HSE06+D3(BJ) gives ZrWSe4 in Cm a D(E) averaged from about 0.4 eV below to about 0.4 eV above E<sub>F</sub> of 0.324 states/eV per atom.

GGA-PBEsol gives Nb<sub>2</sub>GaC in R3m, No. 160 a D(E) averaged from about 0.4 eV below to about 0.4 eV above E<sub>F</sub> of 0.358 states/eV per atom.

SCAN+rVV10 gives VTe<sub>2</sub> in P-3m1, No. 164 a D(E) averaged from about 0.4 eV below to about 0.4 eV above E<sub>F</sub> of 0.673 states/eV per atom, a spin polarization near the Fermi level of 73.60 % and a max. atomic spin moment m<sub>s</sub> of 1.691 μB.

GGA-PBEsol gives BaAu<sub>2</sub>AlGa in P2<sub>1</sub>/m, No. 11 (m/n superlattice, m = 2, n = 2) (remark: doubtful: differences from other cells or methods may come from unequal k-meshes, smearings or other settings) a D(E) averaged from about 0.4 eV below to about 0.4 eV above E<sub>F</sub> of 0.539 states/eV per atom.

OFR2 gives Pt<sub>2</sub>Pd<sub>2</sub>Fe<sub>3</sub>Co<sub>3</sub> in Pmm2, No. 25 (m/n superlattice, m = 1, n = 1) a D(E) averaged from about 0.4 eV below to about 0.4 eV above E<sub>F</sub> of 0.905 states/eV per atom, a spin polarization near the Fermi level of -53.70 % and a max. atomic spin moment m<sub>s</sub> of 2.938 μB.

PBEsol+D3(BJ) gives Au<sub>2</sub>Zn<sub>3</sub>Cu<sub>3</sub> in Pmmm, No. 47 (m/n superlattice, m = 1, n = 1) a D(E) averaged from about 0.4 eV below to about 0.4 eV above E<sub>F</sub> of 0.297 states/eV per atom.

GGA-PBEsol gives IrCo<sub>3</sub> in Imm2, No. 44 a D(E) averaged from about 0.4 eV below to about 0.4 eV above E<sub>F</sub> of 1.170 states/eV per atom, a spin polarization near the Fermi level of -11.05 % and a max. atomic spin moment m<sub>s</sub> of 1.658 μB.

r²SCAN gives ZrMnGaC in P-6m2, No. 187 a D(E) averaged from about 0.4 eV below to about 0.4 eV above E<sub>F</sub> of 0.505 states/eV per atom, a spin polarization near the Fermi level of 21.45 % and a max. atomic spin moment m<sub>s</sub> of 2.848 μB.